Calculated properties

atomic C adlayer on Ir(100), simulation cell of 1.19 nm² in the surface plane by RPBE//rev-vdW-DF2 (remark: the surface itself rearranges) -> mean formation energy per adsorbate (10.1 per nm², against CH4(g) and H2(g)) 1.82 eV, mean formation energy per adsorbate (15.1 per nm², against CH4(g) and H2(g)) 2.24 eV
adlayer of acac on Al-terminated Ni2Al3(10-11), 1.21 nm² cell, acac: acetylacetonate by RPBE//rev-vdW-DF2 (remark: not checked against measurements; a forced packing, past saturation) -> mean formation energy per adsorbate (4.1 per nm², against CH4(g), H2O(g) and H2(g)) 5.89 eV
CHC adlayer on the Al/Cu-terminated (101) surface of θ-CuAl2, simulation cell of 1.41 nm² in the surface plane by r2SCAN+rVV10//rev-vdW-DF2 (remark: not checked against measurements) -> mean formation energy per adsorbate (0.7 per nm², against CH4(g) and H2(g)) 3.63 eV, mean formation energy per adsorbate (2.8 per nm², against CH4(g) and H2(g)) 3.58 eV, mean formation energy per adsorbate (4.3 per nm², against CH4(g) and H2(g)) 3.55 eV
cyclopentadienylrhodium (RhCp) adlayer on Rh(100), simulation cell of 1.82 nm² in the surface plane by RPBE//rev-vdW-DF2 (remark: not checked against measurements) -> mean formation energy per adsorbate (0.6 per nm², against Rh(s), CH4(g) and H2(g)) 6.27 eV, mean formation energy per adsorbate (1.1 per nm², against Rh(s), CH4(g) and H2(g)) 5.65 eV, mean formation energy per adsorbate (1.7 per nm², against Rh(s), CH4(g) and H2(g)) 6.14 eV, mean formation energy per adsorbate (2.8 per nm², against Rh(s), CH4(g) and H2(g)) 5.85 eV, mean formation energy per adsorbate (3.3 per nm², against Rh(s), CH4(g) and H2(g)) 6.26 eV, mean formation energy per adsorbate (3.9 per nm², against Rh(s), CH4(g) and H2(g)) 6.49 eV
N/Ti5Si3(0001) adlayer system with atomic N on the mixed Si/Ti termination, simulation cell of 1.44 nm² in the surface plane by r2SCAN+rVV10//rev-vdW-DF2 (remark: not checked against measurements; the surface itself rearranges; run without spin, with rev-vdW-DF2's change with spin added) -> mean formation energy per adsorbate (8.3 per nm², against N2(g)) -2.22 eV, mean formation energy per adsorbate (18.8 per nm², against N2(g)) -1.63 eV
adlayer of NiCp on Ni/Si-terminated NiSi(010) (axes b < a < c), simulation cell of 1.73 nm² in the surface plane by r2SCAN+rVV10//rev-vdW-DF2 (remark: not checked against measurements; the surface itself rearranges; a forced packing, past saturation) -> mean formation energy per adsorbate (4.0 per nm², against Ni(s), CH4(g) and H2(g)) 5.55 eV
Al(CH3) adlayer on Al-terminated NiAl(100), simulation cell of 1.0 nm² in the surface plane by optB88-vdW//rev-vdW-DF2 (remark: not checked against measurements) -> mean formation energy per adsorbate (1.0 per nm², against Al(s), CH4(g) and H2(g)) -0.69 eV, mean formation energy per adsorbate (2.0 per nm², against Al(s), CH4(g) and H2(g)) -0.64 eV, mean formation energy per adsorbate (4.0 per nm², against Al(s), CH4(g) and H2(g)) -0.53 eV, mean formation energy per adsorbate (6.0 per nm², against Al(s), CH4(g) and H2(g)) -0.42 eV, mean formation energy per adsorbate (7.0 per nm², against Al(s), CH4(g) and H2(g)) -0.34 eV, mean formation energy per adsorbate (8.0 per nm², against Al(s), CH4(g) and H2(g)) -0.23 eV
an adlayer of N(CH3)2 on Al-terminated D023-ZrAl3(110), 1.47 nm² cell by rev-vdW-DF2 (remark: not checked against measurements) -> mean formation energy per adsorbate (4.8 per nm², against CH4(g), NH3(g) and H2(g)) 0.92 eV, mean formation energy per adsorbate (5.4 per nm², against CH4(g), NH3(g) and H2(g)) 1.11 eV, mean formation energy per adsorbate (6.1 per nm², against CH4(g), NH3(g) and H2(g)) 1.40 eV
adlayer of MeCp on Si-terminated HfSi(210) (axes b < c < a), simulation cell of 2.14 nm² in the surface plane by RPBE//rev-vdW-DF2 (remark: not checked against measurements) -> mean formation energy per adsorbate (3.3 per nm², against CH4(g) and H2(g)) 7.37 eV
adsorbed N(CH3)2 on the Al/Ru-terminated (110) surface of RuAl, simulation cell of 1.01 nm² in the surface plane by r2SCAN+rVV10//rev-vdW-DF2 (remark: not checked against measurements; the surface itself rearranges; a forced packing, past saturation; the slab's lower magnetic state isn't used) -> mean formation energy per adsorbate (6.9 per nm², against CH4(g), NH3(g) and H2(g)) 2.61 eV
H atoms adsorbed on the η2-phase CuAl (001) surface, Al/Cu-terminated, in the b < c < a cell setting, simulation cell of 1.23 nm² in the surface plane by r2SCAN+rVV10//rev-vdW-DF2 (remark: not checked against measurements) -> mean formation energy per adsorbate (0.8 per nm², against H2(g)) -0.19 eV, mean formation energy per adsorbate (4.1 per nm², against H2(g)) -0.08 eV, mean formation energy per adsorbate (6.5 per nm², against H2(g)) -0.04 eV, mean formation energy per adsorbate (8.1 per nm², against H2(g)) -0.03 eV